First-principles data

Task: estimate the harmonic transition-state theory on optB88-vdW//rev-vdW-DF2 result for the cleavage of adsorbed Rh(CH2CHCH2)(CO)2 to adsorbed Rh(CH2CHCH2)(CO) plus adsorbed CO on Si-terminated MnP-type RhSi(011) (b < a < c) precovered to 12.6 Si per nm² (1.58 nm² of surface per periodic cell) (remark: the same calculation in rev-vdW-DF2 missed its lab check on clean surfaces' barriers; the barrier may be too high, as the path starts above the reactants' lowest state; the search may have missed a lower arrangement of the layer; may be too fast, as any rise to the separated fragments isn't counted).
Answer: base-10 logarithm of the reactive sticking coefficient at 300 °C 0.0

Q: What does harmonic transition-state theory on rev-vdW-DF2 give for adsorbed (CH3)2NNH2 splitting into adsorbed N(CH3)2 and NH2 on Ir(111) predosed with 1.9 (Cp) per nm² (1.61 nm² of surface per periodic cell) (remark: this method missed its lab check on clean surfaces' barriers; the layer has a lower arrangement that the search missed; any barrier to entering the layer is left out; may be too fast, as any rise to the separated fragments isn't counted)?
A: The log10(reaction probability per collision from the gas) at 300 °C, site blocking by the layer ignored is 0.0.